DFT results

When Au3Fe2Pd4 (C2/m) is calculated with DFT (r2SCAN), the single-crystal elastic constant C46 is 16.6 GPa.
We ran DFT (r2SCAN) on U (Cmcm) and found that its single-crystal elastic constant C11 is 322 GPa, its single-crystal elastic constant C12 is 64.9 GPa, its single-crystal elastic constant C13 is 41.6 GPa, its single-crystal elastic constant C22 is 229 GPa, its single-crystal elastic constant C23 is 161 GPa and its single-crystal elastic constant C33 is 402 GPa.
We ran r²SCAN+U on CdCs4F12Ni3 (R-3m) and found that its single-crystal elastic constant C11 is 83.3 GPa, its single-crystal elastic constant C12 is 35.4 GPa, its single-crystal elastic constant C13 is 36.9 GPa, its single-crystal elastic constant C33 is 104 GPa, its single-crystal elastic constant C44 is 23.3 GPa and its single-crystal elastic constant C14 is -0.8 GPa.
When LaNi2Y (Amm2) is calculated with DFT (r2SCAN), the single-crystal elastic constant C44 is 22.8 GPa, the single-crystal elastic constant C55 is 33.3 GPa and the single-crystal elastic constant C66 is 20.0 GPa.
We ran DFT (r2SCAN) on LaAuSn (P63mc) and found that its single-crystal elastic constant C11 is 146 GPa, its single-crystal elastic constant C12 is 69.3 GPa, its single-crystal elastic constant C13 is 55.4 GPa, its single-crystal elastic constant C33 is 69.9 GPa and its single-crystal elastic constant C44 is 47.7 GPa.
When YFe2B2 (I4/mmm) is calculated with DFT (r2SCAN), the single-crystal elastic constant C11 is 250 GPa, the single-crystal elastic constant C12 is 191 GPa, the single-crystal elastic constant C13 is 73.2 GPa, the single-crystal elastic constant C33 is 174 GPa, the single-crystal elastic constant C44 is 117 GPa and the single-crystal elastic constant C66 is 169 GPa.
We ran DFT (r2SCAN) on Sc5Se6 (C2/m) and found that its single-crystal elastic constant C11 is 133 GPa, its single-crystal elastic constant C12 is 34.0 GPa, its single-crystal elastic constant C13 is 47.0 GPa, its single-crystal elastic constant C22 is 135 GPa, its single-crystal elastic constant C23 is 47.0 GPa and its single-crystal elastic constant C33 is 121 GPa.
When B4Fe2Ta (Immm) is calculated with DFT (r2SCAN), the single-crystal elastic constant C44 is 197 GPa, the single-crystal elastic constant C55 is 202 GPa and the single-crystal elastic constant C66 is 232 GPa.
We ran r²SCAN+rVV10 on CdC4N2H4Cl2 (C2/m) and found that its single-crystal elastic constant C44 is 4.4 GPa, its single-crystal elastic constant C55 is 10.3 GPa, its single-crystal elastic constant C66 is 6.9 GPa, its single-crystal elastic constant C15 is -7.7 GPa, its single-crystal elastic constant C25 is 2.3 GPa and its single-crystal elastic constant C35 is -1.9 GPa.
We ran DFT (r2SCAN) on AlInO6Ru (P-31c) and found that its single-crystal elastic constant C11 is 339 GPa, its single-crystal elastic constant C12 is 147 GPa, its single-crystal elastic constant C13 is 124 GPa, its single-crystal elastic constant C33 is 220 GPa, its single-crystal elastic constant C44 is 81.5 GPa and its single-crystal elastic constant C15 is 7.1 GPa.
When CaMg5Se6 (C2/m) is calculated with DFT (r2SCAN), the single-crystal elastic constant C11 is 120 GPa, the single-crystal elastic constant C12 is 34.9 GPa, the single-crystal elastic constant C13 is 34.3 GPa, the single-crystal elastic constant C22 is 119 GPa, the single-crystal elastic constant C23 is 33.8 GPa and the single-crystal elastic constant C33 is 121 GPa.
We ran DFT (r2SCAN) on C3Nb2Ti (C2/m) and found that its single-crystal elastic constant C44 is 228 GPa, its single-crystal elastic constant C55 is 229 GPa, its single-crystal elastic constant C66 is 210 GPa, its single-crystal elastic constant C15 is -31.2 GPa, its single-crystal elastic constant C25 is 31.1 GPa and its single-crystal elastic constant C35 is -0.9 GPa.
We ran r²SCAN+rVV10 on CaB2Se6 (Cmce) and found that its single-crystal elastic constant C11 is 66.5 GPa, its single-crystal elastic constant C12 is 30.8 GPa, its single-crystal elastic constant C13 is 26.1 GPa, its single-crystal elastic constant C22 is 68.0 GPa, its single-crystal elastic constant C23 is 13.1 GPa and its single-crystal elastic constant C33 is 26.3 GPa.
We ran DFT (r2SCAN) on Na2Y3(TeO3)4Cl3 (C2/c) and found that its single-crystal elastic constant C44 is 26.5 GPa, its single-crystal elastic constant C55 is 37.3 GPa, its single-crystal elastic constant C66 is 25.8 GPa, its single-crystal elastic constant C15 is -17.1 GPa, its single-crystal elastic constant C25 is -4.4 GPa and its single-crystal elastic constant C35 is -15.3 GPa.
We ran DFT (r2SCAN) on MnOSeSr (P2_1/m) and found that its single-crystal elastic constant C44 is 17.8 GPa, its single-crystal elastic constant C55 is 21.7 GPa, its single-crystal elastic constant C66 is 22.8 GPa, its single-crystal elastic constant C15 is -8.1 GPa, its single-crystal elastic constant C25 is 10.9 GPa and its single-crystal elastic constant C35 is -5.8 GPa.
When Ba2BiSn8 (P-1) is calculated with DFT (r2SCAN), the single-crystal elastic constant C24 is 4.5 GPa, the single-crystal elastic constant C25 is 0.8 GPa, the single-crystal elastic constant C26 is 1.8 GPa, the single-crystal elastic constant C34 is 2.4 GPa, the single-crystal elastic constant C35 is -2.7 GPa and the single-crystal elastic constant C36 is -1.6 GPa.
When Cr3NbS8 (R-3m) is calculated with DFT (r2SCAN), the single-crystal elastic constant C11 is 83.9 GPa, the single-crystal elastic constant C12 is 40.7 GPa, the single-crystal elastic constant C13 is 28.2 GPa, the single-crystal elastic constant C33 is 98.1 GPa, the single-crystal elastic constant C44 is 24.9 GPa and the single-crystal elastic constant C14 is 2.3 GPa.
We ran r²SCAN+rVV10 on Zn2(O2)F4 (C2/m) and found that its single-crystal elastic constant C11 is 106 GPa, its single-crystal elastic constant C12 is 42.2 GPa, its single-crystal elastic constant C13 is 16.0 GPa, its single-crystal elastic constant C22 is 104 GPa, its single-crystal elastic constant C23 is 16.4 GPa and its single-crystal elastic constant C33 is 26.2 GPa.
We ran r²SCAN+U on B2CoGeO6 (R-3) and found that its single-crystal elastic constant C15 is 5.1 GPa.
When Ba3(PSe4)(PO4) (P-1) is calculated with DFT (r2SCAN), the single-crystal elastic constant C45 is -0.8 GPa, the single-crystal elastic constant C46 is -1.1 GPa and the single-crystal elastic constant C56 is -1.5 GPa.
When barium dititanate (C2) is calculated with DFT (r2SCAN), the single-crystal elastic constant C46 is -15.5 GPa.
We ran DFT (r2SCAN) on strontium tungstate (P2_1/c) and found that its single-crystal elastic constant C11 is 103 GPa, its single-crystal elastic constant C12 is 18.6 GPa, its single-crystal elastic constant C13 is 26.6 GPa, its single-crystal elastic constant C22 is 112 GPa, its single-crystal elastic constant C23 is 39.2 GPa and its single-crystal elastic constant C33 is 109 GPa.
When Am2BrO2 (C2/m) is calculated with DFT (r2SCAN), the single-crystal elastic constant C11 is 105 GPa, the single-crystal elastic constant C12 is 44.3 GPa, the single-crystal elastic constant C13 is 32.3 GPa, the single-crystal elastic constant C22 is 102 GPa, the single-crystal elastic constant C23 is 40.7 GPa and the single-crystal elastic constant C33 is 81.1 GPa.
When N6Sc2TaTi3 (C2/m) is calculated with DFT (r2SCAN), the single-crystal elastic constant C11 is 520 GPa, the single-crystal elastic constant C12 is 143 GPa, the single-crystal elastic constant C13 is 158 GPa, the single-crystal elastic constant C22 is 525 GPa, the single-crystal elastic constant C23 is 161 GPa and the single-crystal elastic constant C33 is 512 GPa.